Calculated properties

| crystal | symmetry | system | method | specific surface energy [J/m²] |
|---|---|---|---|---|
| (131)-oriented monoclinic Ga4Na3KTe6 surface | C2/m | - | r2SCAN+rVV10 | 0.37 |
| Nb3Cr3N | Fd-3m | (111) surface | r2SCAN | 2.37 |
| (0001)-oriented rhombohedral thallium antimony ditelluride surface | R-3m | - | r2SCAN+rVV10 | 0.33 |
| (210)-oriented antiperovskite BiSr3N surface | - | - | r2SCAN | 0.83 |